Calculated properties

[PBE] Na2LiGaAs2 (No. 64), Ge-for-As substitution (Ge_As) (site 1 of 2), 1 in 8: lattice constant a = 12.16 Å, lattice constant b = 14.31 Å, lattice constant c = 5.913 Å, mean distance from the doped site to its 4 nearest neighbours = 2.659 Å, change in volume per atom = 0.545 %
[PBEsol] TaNbCoAl (No. 216): lattice constant a = 6.209 Å
[PBEsol] K5NaSb2O8 (P2), N substituting for O (site 2 of 4), 12.5% N: lattice constant a = 5.695 Å, lattice constant b = 7.478 Å, lattice constant c = 6.363 Å, mean distance from the doped site to its 2 nearest neighbours = 2.198 Å, change in volume per atom = 2.202 %
[PBE+D3(BJ)] SnSSe (No. 156): lattice constant a = 3.754 Å, lattice constant c = 17.86 Å
[r²SCAN+D3(BJ)] Hf3S5Se (P3m1), Zr substituting for Hf (site 3 of 3), 1 in 12: lattice constant a = 3.644 Å, lattice constant c = 17.76 Å, mean distance from the doped site to its 6 nearest neighbours = 2.612 Å, change in volume per atom = 0.154 %
[r²SCAN+D3(BJ)] In2Ga5AlSe8 (No. 156), Hg-for-Ga substitution (Hg_Ga) (site 5 of 5), 1 in 20: lattice constant a = 3.830 Å, lattice constant c = 32.42 Å, mean distance from the doped site to its 4 nearest neighbours = 2.622 Å, change in volume per atom = -0.144 %
[PBEsol] Ti5VO10 (No. 38): lattice constant a = 9.834 Å, lattice constant b = 3.783 Å, lattice constant c = 9.707 Å
[r²SCAN+D3(BJ)] Zr3PtS4Te4 (No. 6), Br-for-S substitution (Br_S) (site 1 of 4), 1 in 8: lattice constant a = 6.504 Å, lattice constant b = 3.805 Å, lattice constant c = 12.87 Å, mean distance from the doped site to its 3 nearest neighbours = 2.992 Å, change in volume per atom = 1.472 %
[r2SCAN] GeSi7 (No. 8), Al-for-Si substitution (Al_Si) (site 4 of 7), 1.59% Al: lattice constant a = 12.84 Å, lattice constant b = 3.871 Å, lattice constant c = 6.706 Å, mean distance from the doped site to its 4 nearest neighbours = 2.429 Å, change in volume per atom = 0.372 %
[PBE] Cd5S3Te2 (No. 119): lattice constant a = 4.409 Å, lattice constant c = 30.69 Å, density = 5.084 g/cm³, mean distance to the nearest neighbour = 2.667 Å, shortest distance between two atoms = 2.595 Å
[PBEsol] TaSi2, (001) surface slab, about 8 Å thick: lattice constant a = 3.259 Å, mean distance to the nearest neighbour = 2.545 Å, height between the outermost atoms = 6.327 Å
[PBE+D3(BJ)] HfSn2S5Se (No. 156): lattice constant a = 3.671 Å, lattice constant c = 17.50 Å
[PBE] SnSiSe4, atomically thin sheet: lattice constant a = 3.671 Å, lattice constant b = 6.451 Å, mean distance to the nearest neighbour = 2.546 Å, height between the outermost atoms = 3.085 Å, mean distance from Si to its 6 nearest neighbours = 2.526 Å
[PBE] SnP (No. 164): lattice constant a = 4.162 Å, lattice constant c = 6.952 Å [expt.: a = 4.392, c = 6.04 Å (hexagonal)]
[PBE+D3(BJ)] ZrTe2 (No. 164): lattice constant a = 3.875 Å, lattice constant c = 6.534 Å [expt.: a = 3.952, c = 6.66 Å (hexagonal)]
[PBE] WO3 (Im-3), Nb substituting for W, 12.5% Nb: lattice constant a = 7.697 Å, mean distance from the doped site to its 6 nearest neighbours = 1.966 Å, change in volume per atom = 1.123 %